[N12] infinite-layer CaCuO₂, Na on the Cu site, 1 in every 8 substituted: N(E) within ~0.4 eV of EF = 0.170 states/eV per atom